Ir2LaTa2 [I4/mmm] | DFT-PBEsol | B0: 168 GPa
Mo2Ti3 [R-3m], biaxially strained by +2% in the (0001) plane, cell otherwise fixed | DFT-PBEsol | lowest ω_opt(Γ) (< 0 if imaginary): 148.0 cm-1
TaSnSe2 [P-6m2], -2.25% uniaxial strain along [1-100] | DFT (LDA) | mean density of states in a window of roughly ±0.2 eV centred on EF: 0.409 states/eV per atom | mean Fermi speed: 5.101 10⁵ m/s
Mg2Se3TeZn2 [C2] | DFT-PBEsol | mean atomic volume: 26 Å³ per atom